We ran PET-OMAD-S (machine-learned potential) on Al2 C1 O1 in I4̄2d and found that its stiffness matrix element C44 is 111.1 GPa and its Poisson's ratio from the Hill-averaged bulk and shear moduli is 0.296. We ran PET-OMat-S (machine-learned potential) on La2AgSi3 in P-6m2 and found that its stiffness matrix element C44 is 49.51 GPa, its Poisson's ratio from the Hill-averaged bulk and shear moduli is 0.287, its longitudinal acoustic velocity (polycrystalline average) is 4.703 km/s, its transverse wave speed cT in a polycrystalline solid is 2.571 km/s and its ΘD (elastic) is 301.4 K. When Ga2 Ru1 Zn1 in P4/mmm is calculated with DFT-PBEsol, the stiffness matrix element C44 is 73.68 GPa, the orientationally averaged unscreened plasma frequency is 5.663 eV, the ab-plane unscreened plasma frequency is 5.552 eV, the ħω_p,c is 5.879 eV, the product of resistivity and electron mean free path, averaged over directions is 9.622 10⁻¹⁶ Ω m² and the ρλ perpendicular to the c-axis is 9.698 10⁻¹⁶ Ω m². When Al4 Cd1 O8 Zn1 in R3m is calculated with DFT-PBEsol, the stiffness matrix element C44 is 55.60 GPa, the highest phonon frequency at q = 0 for the cell used in the calculation is 817.9 cm^-1, the Poisson's ratio from the Hill-averaged bulk and shear moduli is 0.331, the longitudinal acoustic velocity (polycrystalline average) is 7.649 km/s, the transverse wave speed cT in a polycrystalline solid is 3.841 km/s and the ΘD (elastic) is 593.5 K. When Ca2 Ir2 Si1 Zn1 in P4mm is calculated with DFT-PBEsol, the stiffness matrix element C44 is 33.87 GPa, the Poisson's ratio from the Hill-averaged bulk and shear moduli is 0.230, the longitudinal acoustic velocity (polycrystalline average) is 3.972 km/s, the transverse wave speed cT in a polycrystalline solid is 2.353 km/s and the ΘD (elastic) is 285.4 K. When HfNbBN in R3m is calculated with MACE-MPA-0 (machine-learned potential), the stiffness matrix element C44 is 171.5 GPa, the Poisson's ratio from the Hill-averaged bulk and shear moduli is 0.243, the longitudinal acoustic velocity (polycrystalline average) is 6.355 km/s, the transverse wave speed cT in a polycrystalline solid is 3.702 km/s and the ΘD (elastic) is 534.0 K. When Ga1 H1 Na1 Sb1 in P3m1 is calculated with SevenNet-l3i5+D3(BJ) (machine-learned potential), the stiffness matrix element C44 is 13.02 GPa, the Poisson's ratio from the Hill-averaged bulk and shear moduli is 0.322, the longitudinal acoustic velocity (polycrystalline average) is 3.243 km/s, the transverse wave speed cT in a polycrystalline solid is 1.662 km/s and the ΘD (elastic) is 201.9 K. We ran HSEsol on NaLiCuPS4 in I-4 and found that its stiffness matrix element C44 is 27.12 GPa, its highest phonon frequency at q = 0 for the cell used in the calculation is 556.9 cm^-1, its Poisson's ratio from the Hill-averaged bulk and shear moduli is 0.332, its longitudinal acoustic velocity (polycrystalline average) is 4.879 km/s, its transverse wave speed cT in a polycrystalline solid is 2.446 km/s and its ΘD (elastic) is 305.2 K. When Ni6GeSi2 in P-62m is calculated with SevenNet-0 (machine-learned potential), the stiffness matrix element C44 is 68.36 GPa, the Poisson's ratio from the Hill-averaged bulk and shear moduli is 0.392, the longitudinal acoustic velocity (polycrystalline average) is 5.584 km/s, the transverse wave speed cT in a polycrystalline solid is 2.358 km/s and the ΘD (elastic) is 351.7 K. We ran DFT-r2SCAN on ZrGe in Fm-3m and found that its stiffness matrix element C44 is 31.61 GPa, its Poisson's ratio from the Hill-averaged bulk and shear moduli is 0.298, its longitudinal acoustic velocity (polycrystalline average) is 5.327 km/s, its transverse wave speed cT in a polycrystalline solid is 2.858 km/s and its ΘD (elastic) is 347.4 K. When As1 B1 Ga3 N3 in P3m1 is calculated with MACE-MPA-0 (machine-learned potential) (remark: doubtful: the cell is unstable against strain in DFT), the stiffness matrix element C44 is 10.84 GPa, the Poisson's ratio from the Hill-averaged bulk and shear moduli is 0.356, the longitudinal acoustic velocity (polycrystalline average) is 4.666 km/s, the transverse wave speed cT in a polycrystalline solid is 2.208 km/s and the ΘD (elastic) is 312.4 K. When Mg1 Ni2 Sc1 Y1 in I4̄m2 is calculated with SevenNet-0 (machine-learned potential), the stiffness matrix element C44 is 11.97 GPa and the Poisson's ratio from the Hill-averaged bulk and shear moduli is 0.409.